First-principles data

Task: estimate the r²SCAN result for C-site O in trigonal Mo3CrCN3 (space group P3m1, No. 156) (1 in 4).
Answer: average DOS within approximately ±0.4 eV of the Fermi level 0.461 states/eV per atom

Task: estimate the LAK result for a neutral vanadium vacancy in bcc vanadium metal (32-atom cell, from the pure elements) (remark: doubtful: it includes the strain energy of another functional's geometry).
Answer: formation enthalpy 2.27 eV
As measured, V (Im-3m) has a vacancy formation energy of 2.1 eV (monovacancy formation enthalpy, positron annihilation).

Task: estimate the r²SCAN result for a (100)-oriented t-hafnium dioxide surface (8.9 Å film).
Answer: IP 5.33 eV

Task: estimate the LDA result for an ultrathin sheet of α-tin(II) oxide (space group P4/nmm, No. 129) (2 layers).
Answer: IP 4.65 eV
Experimentally, SnO (P4/nmm) has an ionisation energy of 4.65 eV (film, p-type, measured in air, photoelectron spectroscopy in air).